Calculated properties

r2SCAN+rVV10 gives Fm-3m Pt(100) on I4/mmm Gd2BiO2(101), fit 4 a work of separation of 2.51 J/m2, a shortest distance across the interface of 2.65 Å and an interfacial contact potential of 2.17 eV.
HSE06+SOC predicts that the ZnMgSe (93.75% Zn)/Zn0.75Cd0.25S0.4375Se0.5625 heterojunction, (001) orientation, at the in-plane lattice constant of GaAs has a conduction-band edge of Zn0.75Cd0.25S0.4375Se0.5625 above that of Zn0.9375Mg0.0625Se of -0.227 eV, a valence-band edge of Zn0.9375Mg0.0625Se above that of Zn0.75Cd0.25S0.4375Se0.5625 of 0.169 eV, a theoretical bandgap of Zn0.9375Mg0.0625Se of 2.37 eV and a theoretical bandgap of Zn0.75Cd0.25S0.4375Se0.5625 of 2.31 eV.
r2SCAN+rVV10 predicts that cubic potassium magnesium fluoride (100) deposited on rhombohedral Ba2NF(10-14) has a work of separation of 1.70 J/m2, a shortest distance across the interface of 2.03 Å and an interface dipole (ID) of 0.757 eV.
r2SCAN+rVV10 predicts that single-layer platinum diselenide in contact with niobium disulfide has an unrelaxed W_sep of 0.311 J/m2, a vertical distance between the monolayer and the surface of 3.19 Å, a work function Φ of the contact of 6.31 eV and a vacuum level shift on adding the 2D layer of -0.601 eV.
r2SCAN+rVV10 gives a bilayer with antimony telluride on top of palladium diselenide an adhesion energy of 15.5 meV/Å^2, a vertical distance between the layers of 3.32 Å and an interfacial dipole shift of -0.105 eV.
r2SCAN+rVV10 predicts that cubic sodium chloride (100) deposited on cubic platinum diphosphide (110), fit 2 has a work of separation of 0.343 J/m2, a shortest distance across the interface of 2.63 Å and an interface dipole (ID) of -0.852 eV.
r2SCAN+rVV10 with HSE06 band edges predicts that Fm-3m CaF2(110) on Fm-3m KCl(110) has a valence-band edge of CaF2 above that of KCl of -2.16 eV and a conduction-band edge of CaF2 above that of KCl of 0.740 eV.
r2SCAN+rVV10 with HSE06 band edges gives the monoclinic Co2Al9(101)/tetragonal zirconia(101) contact (remark: this method failed a lab check: a barrier's change between two metals on one substrate) a Schottky barrier Φn of 1.60 eV and a Schottky barrier Φp of 4.09 eV.
r2SCAN+rVV10 with HSE06 band edges gives the hexagonal ruthenium(10-10)/orthorhombic Sr3Sn2O7(100) contact (remark: this method failed a lab check: a barrier's change between two metals on one substrate) a Schottky barrier Φn of 0.282 eV and a Schottky barrier Φp of 3.85 eV.
r2SCAN+rVV10 with HSE06 band edges predicts that trigonal germanium dioxide (10-10)/monoclinic nickel phosphorus trisulfide (001) has a valence-band edge of GeO2 above that of NiPS3 of -2.78 eV and a conduction-band edge of GeO2 above that of NiPS3 of -0.342 eV.
dielectric-dependent PBE0 predicts that amorphous Y1O0.91N0.39 on 4H-SiC (remark: a learned potential made the glass) has a theoretical energy gap of the insulator of 3.44 eV.
r2SCAN+rVV10 predicts that fcc copper(100) deposited on cubic lanthanum monosulfide (100) has a work of separation of 1.65 J/m2, a shortest distance across the interface of 2.71 Å and an interfacial contact potential of 2.57 eV.